DFT results

formula, space group, system, functional, result
Zr2Hf2C3S, Cmmm, 1 + 1 superlattice, SevenNet-0 (machine-learned potential), elastic Debye temperature 508.4 K
Hf3Zr3PtPd, R3, 1 + 1 superlattice, r2SCAN+rVV10, density of states within about 0.4 eV of the Fermi level 1.034 states/eV per atom